When Mn substituting for Si at the B20 CoSi(001)/Ti-terminated TiN(111) coincidence interface (substituting for Si 1.2 Å from the interface plane, one solute atom per 1.15 nm², matched at 6:15 surface cells, rotated by 0°, TiN strained by 1.5% and -2.4%) is calculated with r²SCAN (remark: not checked against measurements; an idealized interface, with no sites tried inside the TiN; r2SCAN probably overstates its magnetism; the host has moments that may be an artifact; the interface was relaxed in a higher electronic state), the ΔE_seg from a substitutional site in bulk CoSi (negative = attractive) is -0.09 eV.